First-principles data

3C-SiC (space group F$\bar{4}$3m, no. 216), Na on the Si site, neutral, 3 unpaired electrons, 1e20 defects/cm³ by HSE06 (partly with r2SCAN force constants) + T-matrix and Boltzmann transport (remark: the same calculation in r2SCAN missed its lab check; leaves out scattering by the defect's spin or reorientation; may not be converged in the phonon mesh; the change in the bonds probably reaches beyond the atoms calculated; from a small supercell, whose images affect the defect strongly) -> relative lowering of the 300 K lattice thermal conductivity 59 %, additional thermal resistivity at 300 K 2.6 m K/kW